alpha-cuprous azide, single point on the r2SCAN geometry by r²SCAN with independent particles and HSE06's gap → high-frequency dielectric constant 5.49
magnesium gallium sulfide (MgGa2S4) in C2/c, after r2SCAN+rVV10 structural relaxation by r2SCAN meta-GGA → high-frequency dielectric constant 5.22